HSE06 gives NaAgSc2O4 [P-3m1] a theoretical least direct gap of 4.45 eV. HSE06 predicts that Cs2Te3 [Cmc21] has a theoretical least direct gap of 1.27 eV and a theoretical band gap with spin-orbit coupling of 1.10 eV. HSE06 gives Ba2HgWO6 [I-42m] a theoretical least direct gap of 3.89 eV, a density of 6.66 g/cm³ and an energy above competing phases of 178 meV/atom. HSE06 gives Li2SrV2O7 [I4/mmm] a theoretical least direct gap of 1.64 eV. HSE06 predicts that CaB2S4 [R-3] has a theoretical least direct gap of 3.88 eV, a density of 2.12 g/cm³ and an energy above competing phases of 56 meV/atom. r2SCAN gives EuCN2 (europium carbodiimide) [Pnma] a theoretical least direct gap of 0.62 eV. HSE06 predicts that beta-HfMo2O8 [C2/c] has a theoretical least direct gap of 4.45 eV. HSE06 gives Li2MnN2 [P-3m1] a theoretical least direct gap of 2.57 eV.